Computed values

monoclinic W5MoNb (space group #8) was studied in r2SCAN meta-GGA, where its ρ equals 16.27 g/cm³, its average distance from each atom to its closest neighbor equals 2.736 angstrom, its average distance between Mo and its 8 nearest neighbours equals 2.753 angstrom and its average distance between W and its 8 nearest neighbours equals 2.758 angstrom.
monoclinic SnPb2CaTe2S2 (space group #10) was studied in r2SCAN meta-GGA, where its ρ equals 6.190 g/cm³, its average distance from each atom to its closest neighbor equals 3.076 angstrom, its a equals 7.616 angstrom, its cell parameter along the b axis equals 4.379 angstrom, its unit-cell parameter c equals 7.619 angstrom and its conventional unit-cell parameter β equals 109.6 deg.
monoclinic In4As3PS8Se8 (space group #5) was studied in r2SCAN meta-GGA, where its ρ equals 3.974 g/cm³, its average distance from each atom to its closest neighbor equals 2.258 angstrom, its a equals 18.51 angstrom, its cell parameter along the b axis equals 9.485 angstrom, its unit-cell parameter c equals 8.439 angstrom and its conventional unit-cell parameter β equals 115.3 deg.
Within r2SCAN meta-GGA, Co2NiAl3 (space group Cmmm) is found to have a ρ of 6.167 g/cm³, an average distance from each atom to its closest neighbor of 2.453 angstrom and an average distance between Ni and its 14 nearest neighbours of 2.632 angstrom.
monoclinic Ni2FePt2Si2 (space group #12) was studied in r2SCAN meta-GGA, where its ρ equals 11.60 g/cm³, its average distance from each atom to its closest neighbor equals 2.371 angstrom, its a equals 8.131 angstrom, its cell parameter along the b axis equals 3.720 angstrom, its unit-cell parameter c equals 6.090 angstrom and its conventional unit-cell parameter β equals 105.6 deg.
monoclinic ordered Zr0.5Ti0.5Ag4 (space group #12) was studied in r2SCAN meta-GGA, where its ρ equals 9.474 g/cm³, its average distance from each atom to its closest neighbor equals 2.861 angstrom, its a equals 5.108 angstrom, its cell parameter along the b axis equals 14.50 angstrom, its unit-cell parameter c equals 5.103 angstrom and its conventional unit-cell parameter β equals 111.7 deg.
monoclinic ordered InAs0.25P0.125Sb0.625 (space group #8) was studied in r2SCAN meta-GGA, where its ρ equals 5.496 g/cm³, its average distance from each atom to its closest neighbor equals 2.699 angstrom, its a equals 14.93 angstrom, its cell parameter along the b axis equals 4.503 angstrom, its unit-cell parameter c equals 15.59 angstrom and its conventional unit-cell parameter β equals 100.1 deg.
Within r2SCAN meta-GGA, monoclinic Sn2Ni3Cu3 (space group #6) is found to have a ρ of 9.504 g/cm³, an average distance from each atom to its closest neighbor of 2.585 angstrom, an a of 4.682 angstrom, a cell parameter along the b axis of 4.280 angstrom, a unit-cell parameter c of 5.267 angstrom and a conventional unit-cell parameter β of 90.47 deg.
Within r2SCAN meta-GGA, orthorhombic Ag5PtNi2 (space group #65) is found to have a ρ of 11.57 g/cm³, an average distance from each atom to its closest neighbor of 2.710 angstrom, an a of 7.760 angstrom, a cell parameter along the b axis of 8.091 angstrom, a unit-cell parameter c of 3.894 angstrom and an average distance between Pt and its 12 nearest neighbours of 2.762 angstrom.
Within HSE06 hybrid DFT, monoclinic ordered Cd2SnSe0.5S3.5 (space group #6) is found to have a ρ of 4.261 g/cm³, an average distance from each atom to its closest neighbor of 2.451 angstrom, an a of 6.818 angstrom, a cell parameter along the b axis of 8.487 angstrom, a unit-cell parameter c of 6.873 angstrom and a conventional unit-cell parameter β of 104.0 deg.
Within r2SCAN meta-GGA, tetragonal Ag3AsS4 (space group #121) is found to have a ρ of 4.821 g/cm³, an average distance from each atom to its closest neighbor of 2.331 angstrom and an average distance between Ag and its 4 nearest neighbours of 2.546 angstrom.
Within r2SCAN meta-GGA, orthorhombic ordered SrCaSi0.5Ge0.5 (space group #74) is found to have a ρ of 3.126 g/cm³, an average distance from each atom to its closest neighbor of 3.070 angstrom, an a of 6.992 angstrom, a cell parameter along the b axis of 6.992 angstrom, a unit-cell parameter c of 15.48 angstrom and an average distance between Ge and its 5 nearest neighbours of 3.060 angstrom.